When interstitial molecular O2 in amorphous In-Ga-Zn-O with In:Ga:Zn of 2:3:1 (charge -2, as a peroxide ion, with O bonded to Ga at 1.99 Å, In at 2.28 Å, In at 2.52 Å, and O bonded to In at 2.28 Å, In at 2.29 Å, In at 2.52 Å) is calculated with DFT (r2SCAN) (remark: a learned potential made the glass), the interatomic distance in the O–O bond is 1.490 Å, the wavenumber of the highest harmonic normal mode of the defect in a frozen host is 870 1/cm and the Bader charge averaged over those O atoms is -0.73 e.
When w-AlN:La with La at 8.33% of cation sites ((0001) film, -1% biaxial strain, one Al44La4N48 SQS, single-domain) is calculated with DFT (PBEsol) (remark: not checked against measurements), the elastic stiffness C11 is 326 GPa, the elastic stiffness C12 is 145 GPa, the elastic stiffness C13 is 111 GPa, the elastic stiffness C33 is 331 GPa and the elastic stiffness C44 is 85 GPa.
We ran r2SCAN+rVV10 on an unsupported (-101) nanosheet comprising 8 cationic layers of m-ZrO2 (P21/c) (ε_∥ = +3% (biaxial), no surface passivation) (remark: not checked against measurements; the k-mesh can miss a band edge) and found that its electron affinity E_vac − E_C (bulk E_C, avg. of both faces) is 2.36 eV.
When a Si atom (bonded to 4 Si at 2.35 to 2.51 Å; 4.2 Å from the defect's centre; 6.7 Å into the Si from the interface) at interstitial H (charge -1; 9.1 Å into the Si from the interface) in a stack of SiO2-covered Si(001) (model #2) is calculated with PBEsol ΔSCF on HSE06 geometries (remark: atoms' shifts narrowly missed their lab check; one small model of the interface; the frozen core made Si's shifts 12% too large in test molecules), the Si 2p binding energy minus its mean over interior atoms of the silicon without the defect is -0.69 eV, the initial-state contribution to the Si 2p core-level shift relative to the mean line position inside the defect-free Si is -0.61 eV and the core-hole relaxation contribution to the Si 2p photoelectron binding-energy shift, with zero at the mean line inside the defect-free silicon is -0.08 eV.